Simulation summary

DFT-PBEsol run on CoIr₂Ni₅Si₈ [Pm] finished: electronic density of states near the Fermi level (within about 0.4 eV) = 0.296 states/eV per atom
DFT-PBEsol run on ThSi [Pnma], La substituting for Th, 1 in 16 finished: electronic density of states near the Fermi level (within about 0.4 eV) = 0.774 states/eV per atom
DFT-PBE run on BaTi₂As₂O [P4/mmm], neutral oxygen-site vacancy, 24-site supercell finished: electronic density of states near the Fermi level (within about 0.4 eV) = 0.650 states/eV per atom
DFT-r2SCAN run on SnSi₃C₂Ge₂ [P3m1] finished: electronic density of states near the Fermi level (within about 0.4 eV) = 0.092 states/eV per atom
DFT-r2SCAN run on AlB2-type tantalum diboride [P6/mmm], neutral hydrogen interstitial, 24-site supercell finished: electronic density of states near the Fermi level (within about 0.4 eV) = 0.297 states/eV per atom
DFT-PBE run on Si₂CGe [P3m1], neutral carbon-site vacancy, 36-site supercell finished: electronic density of states near the Fermi level (within about 0.4 eV) = 0.191 states/eV per atom
DFT-PBE run on ordered Hf₀.₅Ti₀.₅Si₂ [Amm2], gallium incorporated on the silicon sublattice (site 3 of 4), 5% Ga substitution finished: electronic density of states near the Fermi level (within about 0.4 eV) = 0.250 states/eV per atom
DFT-PBEsol run on titanium mononitride [I4/mmm], neutral interstitial nitrogen, (001)-oriented, in-plane biaxial strain of -4.5%, supercell size 32 atoms finished: electronic density of states near the Fermi level (within about 0.4 eV) = 0.333 states/eV per atom